PBE0 with 17% exact exchange predicts that Mg2HgSe3 [P3m1] (share: 17) has an Eg (PBE0, α = 17%) of 1.57 eV.